DFT results

FeGaTeO6 (P-31c) by r2SCAN+U → valence-band hole effective mass within the ab plane 5.4 m_0, mh* (∥ c) 2.0 m_0
C12H9ClMnN8 (P-1) by r2SCAN+rVV10 → hole effective mass along [10−1] 18 m_0